First-principles data

Formula & Symmetry & Functional & Result & experiment \\
\hline
FrNaTe & P4/nmm & r2SCAN+rVV10 & hole mass (in the ab plane) 1.1 m_e; hole mass (along c) 3.1 m_e & - \\
Au4In4Mg3 & Immm & DFT-r2SCAN & absorption of a small sphere in water (400 to 700 nm) 11 μm²/μm³; absorption of a small sphere in water (700 to 1350 nm) 1.9 μm²/μm³ & - \\
NaB(OH)4 & P21/c & r2SCAN+rVV10 shifted to the HSE06 gap & refractive index at long wavelengths 1.48; electronic permittivity 2.19; refractive index at 589 nm 1.49; birefringence at long wavelengths 0.032; birefringence at 589 nm 0.033; Abbe number 88 & NaB(OH)4 (P-1): refractive index = 1.439 (at 589 nm, least principal value) \\
K3PbPu3S8 & R-3m & r2SCAN+rVV10 & mean Bader charge (K) 0.82 e; mean Bader charge (Pb) 1.01 e; mean Bader charge (Pu) 1.94 e; mean Bader charge (S) -1.16 e & - \\
B3CHf3 & Cmcm & DFT-r2SCAN & field gradient Vzz (C) -0.97 ×10²¹ V/m²; field gradient's asymmetry (C) 0.24 & - \\
Y3Zr3NbN8 & R-3m & DFT-r2SCAN & plasma frequency 4.32 eV; rms Fermi velocity 7.61 ×10⁵ m/s; resistivity times mean free path 20.0 ×10⁻¹⁶ Ω m²; lowest plasma frequency 4.29 eV; highest plasma frequency 4.40 eV; resistivity times mean free path along best axis 19.0 ×10⁻¹⁶ Ω m² & - \\
FeIrPdRh & P4mm & DFT-r2SCAN & bulk modulus 233 GPa & - \\
LaMnN3 & C2/m & DFT-r2SCAN & electron effective mass 1.10 electron masses & - \\
RbKBi2S4 & C2 & r2SCAN+rVV10 & volume 30.6 Å³ per atom & - \\
InGa4Al & C2/m & DFT-r2SCAN & electrons per atom (filled shells, In 5s) 1.3; band centre from the Fermi level (filled shells, In 5s) -4.29 eV; electrons per atom (filled shells, In 5p) 1.5; band centre from the Fermi level (filled shells, In 5p) -3.79 eV; electrons per atom (filled shells, Ga 4s) 1.2; band centre from the Fermi level (filled shells, Ga 4s) -5.70 eV & - \\
Mo6TaTi & P4/mmm & DFT-r2SCAN & reflectance (450 nm) 59 %; reflectance (550 nm) 58 %; reflectance (633 nm) 60 %; reflectance (650 nm) 61 % & - \\
Ir3Mn2Rh4 & C2/m & DFT-r2SCAN & volume 13.8 Å³ per atom & - \\